dangling bond of C3≡Si• type near the SiO2/4H-SiC(1-100) interface, 0.2 Å into the 4H-SiC from interface 1, total charge 0, reaction: Si• + HF → Si-F + H by r²SCAN (remark: one path at one site in one model; the released atom ends up bonded, not free; not checked against measurements) -> energy change from the isolated neutral dangling bond and gaseous HF to the initial state -0.41 eV